At the GGA-PBEsol level, W$_3$Ge$_2$Si$_4$ in Fmm2, no. 42 (remark: doubtful) shows a density of states within about 0.2 eV of the Fermi level of 0.126 states/eV per atom.